Computed values

one Ta atom on a perfect, vacancy-free 1H-MoS2 ML sheet (freestanding), at its most stable site / r2SCAN+rVV10 (remark: a lower state that displaces an atom of the sheet isn't counted) / perpendicular distance from the mid-plane of the sheet: 1.72 Å / q_Bader(Ta): 1.38 e / local magnetic moment on the Ta atom from Hirshfeld partitioning: 0.23 Bohr magnetons / total magnetisation: 1 Bohr magnetons / nearest-neighbour Ta–S distance: 2.31 Å / nearest-neighbour Ta–Mo distance: 2.40 Å